DFT results

[TPSSh] ordered Lu2Se2.5S0.5 in P-1, #2: computed energy band gap = 1.67 eV
[r²SCAN] GaFe3Si2 in P6/mmm, #191, ε_biax = +1.6% in the (0001) plane: computed energy band gap = 0.00 eV